First-principles data

MoO7SeZn2(001) surface (space group P2_1, no. 4), terminated by OSe over 2 O, from the bulk band edges / HSE06 / electron affinity 3.06 eV
trigonal trimagnesium dibismuthide(01-11) surface, terminated by Bi over Mg, from the bulk band edges / r2SCAN+rVV10 / electron affinity 4.39 eV
Ba2Cu2O3(111) surface (space group C2/m, no. 12), terminated by O over Cu, from the bulk band edges / HSE06 / electron affinity 1.14 eV
BaGe7P12(11-20) surface (space group R-3, no. 148), terminated by P over P and BaGe, from the bulk band edges / HSE06 / electron affinity 3.54 eV
Ba4Cr2S9U(10-10) surface (space group P321, no. 150), terminated by S over a half-occupied layer of S and Ba, from the bulk band edges / r2SCAN+rVV10 / electron affinity 4.56 eV
MgSe3Zn2(33-1) surface (space group Cc, no. 9), terminated by MgSe3Zn2 over MgSe3Zn2, from the bulk band edges / r²SCAN / electron affinity 3.86 eV
clinopyroxene CaGe2MgO6(110) surface, terminated by O over Mg, from the bulk band edges / HSE06 / electron affinity 3.29 eV
CaF8Sb2(001) surface (space group C2/m, no. 12), terminated by Sb over F, from the bulk band edges / r2SCAN+rVV10 / electron affinity 2.01 eV
Mg2NiO8Ta2(001) surface (space group C2/c, no. 15), terminated by O over 2 O, from the bulk band edges / r2SCAN+U / electron affinity 3.35 eV
rhombohedral silver bismuth diselenide(10-11) surface (space group R-3m, no. 166), terminated by a half-occupied layer of Bi over Se, from the bulk band edges / r²SCAN / electron affinity 3.72 eV
I10RuY6(011) surface (space group P-1, no. 2), terminated by I over I, I, Y, Y and Y, from the bulk band edges / HSE06 / electron affinity 3.61 eV
CoP3Si3(100) surface (space group P2_1, no. 4), terminated by a half-occupied layer of Si over 2 P, Si and Si, from the bulk band edges / r²SCAN / electron affinity 4.04 eV
Ni2V2O7 (nickel(II) pyrovanadate) (space group P2_1/c, no. 14), (010) slab, terminated by O (out of Ni2O5) over V, O, Ni2O4 (out of Ni2O5) and O, from the bulk band edges / r2SCAN+U / electron affinity 5.39 eV
MgGeP2 (space group I-42d), (001) surface, ending in half a plane of P over MgGe, from the bulk band edges / r²SCAN / electron affinity 3.90 eV
YScGeO5 (space group C2/c), (11-2) surface, ending in O over O and O, from the bulk band edges / r²SCAN / electron affinity 2.46 eV
Cu2S3SeSiZn(001) surface (space group Cm, no. 8), terminated by a half-occupied layer of Cu over Se, from the bulk band edges / HSE06 / electron affinity 2.83 eV